First-principles data

Compound	Space group	Case	measured	Functional	Calculated energy band gap [eV]
rock-salt ZnO	-	-	ZnO (hexagonal): band gap = 3.3 eV (4 K, direct)	PBEsol	0.65
Hg3B2O6	R-3c	2D slab, 2 ML	-	HSE06@PBE	4.63
Ga3PAsSb(11-20) slab	P3m1	6.1-Å-thick slab	-	PBEsol	0.15
TiO2(B)	C2/m	(001) facet, 18.8-Å-thick slab	TiO2 (TiO2 (B), C2/m): band gap = 3.0 eV (n-type)	LDA	2.42